DFT results

elpasolite Cs2NaCeCl6
functional: DFT (PBEsol)
Hubbard-I promotion energy of an f electron into empty conduction states: 3.7 eV